r²SCAN gives ScHf5N3 (C2/m) a volume of 15.4 Å³ per atom.